| crystal | symmetry | system | functional | remark | result |
|---|---|---|---|---|---|
| tetragonal NaZnAs | P4/nmm | - | DFT (r2SCAN) | - | effective longitudinal optical phonon frequency 26 meV |
| monoclinic K$_{2}$C$_{2}$O$_{4}$·H$_{2}$O | C2/c | hole-type charge carriers | HSE06 with spin–orbit coupling | The holes are so heavy that they may hop rather than move in bands, which the calculation assumes | Seebeck coefficient at 600 K and a carrier concentration of 1e+18 cm⁻³ 834 μV/K; Seebeck coefficient at 600 K and a carrier concentration of 1e+19 cm⁻³ 635 μV/K; Seebeck coefficient at 600 K and a carrier concentration of 1e+20 cm⁻³ 437 μV/K; Seebeck coefficient at 600 K and a carrier concentration of 1e+21 cm⁻³ 238 μV/K |
| wurtzite CdO | P63mc | holes | r2SCAN with spin–orbit coupling | The undoped crystal's own electrons and holes change the coefficient by 10 μV/K or more up to 10¹⁹ per cm³ at 300 K, up to 10²⁰ at 600 K and up to 10²⁰ at 900 K, and the second set's often at heavier doping and lower temperature too. Those values, of which some even have their sign reversed, hang on the gap, and on giving electrons and holes the same relaxation time. r2SCAN usually makes a gap too narrow. HSE06 gives these bands a gap of 1.10 eV | Seebeck coefficient at room temperature and a carrier concentration of 1e+18 cm⁻³ 78 μV/K; Seebeck coefficient at room temperature and a carrier concentration of 1e+19 cm⁻³ 392 μV/K; Seebeck coefficient at room temperature and a carrier concentration of 1e+20 cm⁻³ 226 μV/K; Seebeck coefficient at room temperature and a carrier concentration of 1e+21 cm⁻³ 80 μV/K |
| trigonal Ba$_{3}$Y$_{2}$WO$_{9}$ | P$\bar{3}$m1 | n-type carriers | r2SCAN with spin–orbit coupling | - | Seebeck coefficient at 900 K and a carrier concentration of 1e+18 cm⁻³ -776 μV/K; Seebeck coefficient at 900 K and a carrier concentration of 1e+19 cm⁻³ -577 μV/K; Seebeck coefficient at 900 K and a carrier concentration of 1e+20 cm⁻³ -379 μV/K; Seebeck coefficient at 900 K and a carrier concentration of 1e+21 cm⁻³ -183 μV/K |
| orthorhombic Ba$_{2}$Lu$_{2}$O$_{5}$ | Ima2 | - | DFT (r2SCAN) | - | rms vibrational amplitude of barium along a single axis at T = 298 K 0.089 Å; rms vibrational amplitude of lutetium along a single axis at T = 298 K 0.073 Å; rms vibrational amplitude of oxygen along a single axis at T = 298 K 0.102 Å |
| monoclinic MnSbSe$_{4}$ | P2/m | - | r2SCAN+rVV10 | - | vibrational Helmholtz energy A$_{vib}$ at 50 K 26 meV atom⁻¹; vibrational Helmholtz energy A$_{vib}$ at 100 K 21 meV atom⁻¹; vibrational Helmholtz energy A$_{vib}$ at 200 K -1 meV atom⁻¹; vibrational Helmholtz energy A$_{vib}$ at 298 K -35 meV atom⁻¹; vibrational Helmholtz energy A$_{vib}$ at 600 K -181 meV atom⁻¹; vibrational Helmholtz energy A$_{vib}$ at 1000 K -435 meV atom⁻¹ |
| tetragonal Cu$_{2}$MgO$_{4}$ | I4$_{1}$/a | Mg 2p XPS peak, reference: magnesium, in space group 194 | DFT (r2SCAN) | - | E$_{B}$ referred to the valence-band maximum (VBM) 48.19 eV; core-level binding energy shift -1.31 eV; core-level shift in the initial-state approximation -3.15 eV; final-state contribution to the core-level shift 1.84 eV |
| hexagonal lithium zinc antimonide | P6$_{3}$mc | - | DFT (r2SCAN) | - | P$_{s}$ 54.4 μC/cm2; upper bound on the polarization switching barrier 106 meV atom⁻¹; upper bound to the double-well depth of the polar distortion 106 meV atom⁻¹; intrinsic coercive field E$_{c}$ (upper bound) 20.8 MV/cm; nonpolar reference energy per atom above the polar state 106 meV atom⁻¹ |
| monoclinic LaV$_{3}$O$_{9}$ | P2$_{1}$/m | - | DFT (r2SCAN) | - | specific heat capacity at constant volume c$_{V}$ (T = 298 K) 0.539 kJ/(kg K) |
| C15 ZrZn$_{2}$ | - | - | DFT (PBEsol) | - | intrinsic resistivity at 300 K 35.0 micro-ohm cm |
| L10 CoNi | P4/mmm | - | DFT (PBEsol) | - | 300 K current-weighted mean free path of conduction electrons 69 nm; conductivity spin polarization (σ$_{maj}$ − σ$_{min}$)/(σ$_{maj}$ + σ$_{min}$) 86 % |
| K2Sm2IrO7 | R-3c | - | DFT (r2SCAN) | 4f levels left out | computed E$_{g}$^dir 1.00 eV; computed energy gap including spin-orbit interaction 0.88 eV |
| LaYZn₂Ge₂ | No. 194 | - | DFT (r2SCAN) | - | Drude plasma frequency 2.3 eV; rms electron speed at E$_{F}$ 0.51 ×10⁶ m/s; logarithmic average phonon frequency ω$_{log}$ 15 meV; coupling-weighted RMS phonon energy 17 meV; λ⟨ω²⟩ 46 meV²; phonon energy at which the cumulative electron-phonon coupling λ(ω) reaches half its total 16 meV |
| Ba7Bi4O | C2/m | - | r2SCAN with spin–orbit coupling | The undoped crystal's own electrons and holes change the coefficient by 10 μV/K or more up to 10¹⁸ per cm³ at 600 K and up to 10¹⁹ at 900 K, and the second set's often at heavier doping and lower temperature too. Those values, of which some even have their sign reversed, hang on the gap, and on giving electrons and holes the same relaxation time. r2SCAN usually makes a gap too narrow. HSE06 gives these bands a gap of 1.09 eV | intrinsic carrier concentration at 600 K 4e+16 cm^-3; intrinsic carrier concentration at 900 K 1.6e+18 cm^-3 |
| rhombohedral CuCrF$_{6}$ | R$\bar{3}$ | - | r2SCAN+U | - | magnetic moment per atom 0.12 μ_B/atom |
| Nb4V2Si5 | Ibam | - | DFT (r2SCAN) | without LO-TO splitting | ω$_{max}$(Γ) 461 1/cm |